DFT results

AgIrO3 (space group Fd-3m, #227) / LDA / crystal density: 9.446 g cm⁻³ / average nearest-neighbor distance ⟨dNN⟩: 2.028 Å / lattice parameter a: 9.930 Å / mean bond length between the Ir site and its 6 nearest neighbours: 1.925 Å